Computed values

At the PET-OMat-S+D3(BJ) (machine-learned potential) level, BrCl$_{2}$I$_{3}$Y$_{2}$ (No. 1) shows a lowest optical phonon at the zone centre (negative if imaginary) of 35.63 cm⁻¹.